compound; space group; functional; avg. NN distance at the Zn site (2 neighbors) [Å]
Br6 Hf1 Se2 Zn3; P21/c, no. 14; PBEsol; 2.396